Calculated properties

Formula & Space group & Functional & Result & experimental value \\
\hline
monoclinic ScCd2RbBr8 & C2/m & HSE06 & calculated band gap 3.58 eV & - \\
OsBr2Cl6 & P21/c & r2SCAN+rVV10 shifted to the HSE06 gap & refractive index at 589 nm (along b) 2.41; refractive index at 589 nm (nearly perpendicular to the bc plane) 2.34; refractive index at 589 nm (at 8° from c) 2.76 & - \\
rhombohedral Ba2SI2 & R-3m & r2SCAN+rVV10 shifted to the HSE06 gap & refractive index at long wavelengths 1.97; electronic permittivity 3.86; refractive index at 589 nm 2.03; birefringence at long wavelengths 0.005; birefringence at 589 nm 0.005; Abbe number 19 & - \\
HfNb3C4 & Pm-3m & r²SCAN & mean Bader basin volume (Hf) 10.5 Å³; mean Bader basin volume (Nb) 11.0 Å³; mean Bader basin volume (C) 12.1 Å³ & - \\
tetragonal Mg5La4Sr & P4/mmm & r²SCAN & electrons per atom (filled shells, La 5d) 2.8; band centre from the Fermi level (filled shells, La 5d) -1.08 eV; electrons per atom (filled shells, La 4f) 0.1; band centre from the Fermi level (filled shells, La 4f) -0.60 eV & - \\
BaCuP & P-6m2 & r²SCAN & permittivity at 633 nm (ε1) 14; permittivity at 633 nm (ε2) 16 & - \\
chalcomenite (CuSeO3·2H2O) & - & r2SCAN+U & electrons per atom (filled shells, Cu 3d) 9.2; band centre from the valence band top (filled shells, Cu 3d) -3.06 eV; electrons per atom (filled shells, H 1s) 0.4; band centre from the valence band top (filled shells, H 1s) -7.05 eV; electrons per atom (filled shells, Se 4p) 2.1; band centre from the valence band top (filled shells, Se 4p) -4.61 eV & - \\
tetragonal Ru2TaTi3 & P4/mmm & r²SCAN & volume 15.4 Å³/atom & - \\
NZP-type RbHf2P3O12 & - & r²SCAN & energy above hull 0.0 meV/atom; cohesive energy 6.21 eV/atom; density 4.57 g/cm³; formation energy with spin-orbit coupling -2.999 eV/atom & density 4.62 g/cm³ (single crystal, X-ray density, X-ray diffraction) \\
monoclinic CrON & C2/m & r²SCAN & energy of formation -1.14 eV/atom & - \\
orthorhombic AlMg6Ca & Amm2 & r²SCAN & interband ε2 (3 eV) 4.6; interband ε2 (5 eV) 1.5 & - \\
hexagonal Sn3Ni2 & P6_3/mmc & r²SCAN & absorption of a small sphere in water (400 to 700 nm) 14 μm²/μm³; absorption of a small sphere in water (700 to 1350 nm) 4.8 μm²/μm³ & - \\